First-principles data

According to r²SCAN+rVV10, a C atom (in C12H31AlN3; bonded to 2 H, N and C; C-N 1.51 Å, C-C 1.51 Å; one of 2 alike) of reacted Al(NEt2)3 (turned into C12H31AlN3 (with H from the slab, on O)) on OH-terminated α-cristobalite SiO2(101) bearing 4.9 single Si–OH groups per square nanometer (coverage 0.61 per nm²) (remark: other products may be lower) has a r(C-H) of 1.09 Å and a z coordinate relative to the highest non-hydrogen atom of the slab without adsorbate of 1.4 Å.